DFT results

| Compound | Symmetry | Case | Functional | Remark | Result |
|---|---|---|---|---|---|
| Pt | Fm-3m, No. 225 | B step edge (close-packed, triangular microfacet) on the (111) face, unreconstructed, one layer high, from the vicinal (775) surface with terraces 15.2 Å wide, for the Pt atom with 7 neighbours within 3.32 Å | PBEsol | - | outward relaxation perpendicular to the vicinal surface relative to the bulk-terminated position -0.17 Å; mean signed deviation of bond lengths from their bulk values -2.4 %; centre of gravity of the occupied d states referenced to the Fermi energy -2.65 eV |
| gaseous NbI⁺ | - | quartet, cation of: niobium monoiodide | ωB97X-D3(BJ) | - | interatomic distance d(Nb-I) 2.500 Å |
| reaction Ru(cymene)* → Ru* + cymene* on Ru(0001) | - | cymene: p-cymene | harmonic transition-state theory on optB88-vdW//rev-vdW-DF2 | the same calculation in rev-vdW-DF2 missed its lab check on barriers; the saddle has no imaginary mode on a rigid slab | log10(kf/s⁻¹) at 200 °C 3.0; log10(kf/s⁻¹) at 300 °C 4.5; log10(kf/s⁻¹) at 400 °C 5.6; log10 of the backward rate constant in site⁻¹ s⁻¹ at 300 °C and unit coverages 4.0 |
| low-density a-InGaZnO4 (ρ = 4.75 g/cm³) | - | In atom (bonded to 5 O; 3.82 Å from the defect) at an O vacancy holding one H (charge +1; as H on metal; the missing O was bonded to 2 In and 1 Ga; nearest metals Ga at 1.7 Å, In at 2.1 Å, Zn at 3.3 Å, In at 3.4 Å and In at 3.6 Å) | LAK on r2SCAN geometries | such values missed their lab check, which had only other elements; a learned potential made the glass; includes a lasting rearrangement of the glass | ¹¹⁵In quadrupole coupling C_Q (eQV_zz/h) -106 MHz |